DFT results

With HSE06-D3(BJ)//r2SCAN+rVV10 with a CCSD(T) cluster correction, we obtain for the reaction O-MoCl4* + NH3 → O-MoCl3(NH2)* + HCl (co-reactant's ligand exchange; following O-H* + MoCl5 → O-MoCl4* + HCl; the grafted Mo is bonded to one O of the surface) on alpha-cristobalite SiO2 (101) surface, single silanol coverage 4.9 /nm² (1.63 nm² supercell) (remark: r2SCAN+rVV10 missed its lab check on barriers) an E_a from the adsorbed state of 1.37 eV, an energy of the transition state above the separated reactants of -0.10 eV, an energy barrier of the reverse surface reaction, from adsorbed products of 0.20 eV and a ΔE‡_overall, largest rise from any state to a subsequent one, desorption step included of 1.69 eV.

With rev-vdW-DF2//r2SCAN+rVV10, we obtain for the etch step (*Si)2(*SiH)SiF + HF(g) → (*Si)2SiF2 + *SiH2 (HF breaking the Si-Si dimer bond; doped with As; As in place of a subsurface Si, two bonds from the site) on Si(100)-(2×1), with one H on each dimer atom (1.18 nm² cell) (remark: r2SCAN+rVV10 missed its lab check on barriers; a state is metallic, and so sensitive to the k-mesh; for very heavy doping, and the dopant's effect is uncertain by about 0.1 eV) an E_a (from the adsorbed state) of 1.43 eV, a ΔE_TS vs. isolated reactants of 1.07 eV and a reverse activation energy of 2.36 eV.

Calculations on the reaction Si-N + NH3 → Si-NH2 + H-N of one molecule with one Si-N bond in Si3N4 glass (at a typical 1.84 Å bond making Si–N–Si angles of 102° and 118°, target Si bonded to 4 N, leaving N to 3 Si) with r2SCAN on r2SCAN+rVV10 geometries (remark: barely checked against measurements; a learned potential made the glass; other bonds change too; probably about 0.2 eV too low, to judge by coupled cluster on molecules; the highest of 2 saddles; the molecule is no longer intact at the start; a higher saddle may lie on the way) yield a reaction barrier measured from the molecule's most stable state beside the bond of 0.50 eV.

Calculations on the reaction Et2S → C2H5S* + C2H5* (Et2S = diethyl sulfide) on clean (0001) surface of ruthenium (surface cell area 1.01 nm²) with r2SCAN+rVV10 (remark: this method missed its lab check on barriers; a lower path may exist) yield an activation barrier relative to the adsorbed state of 0.83 eV and a saddle-point energy relative to the isolated reactants of -1.59 eV.

With HSE06-D3(BJ)//r2SCAN+rVV10 with a ωB97M-V cluster correction, we obtain for the reaction GaCH3(g) + H* → GaH(CH3)* (insertion in a surface bond) at a surface Ge atom next to Si on H-saturated Si(001)-(2×1) surface (cell area 2.36 nm²) (remark: not checked against measurements) an activation energy E_a measured from the adsorbed state of 1.20 eV, a ΔE_TS (vs. separated reactants) of 0.72 eV and a reverse activation energy of 1.96 eV.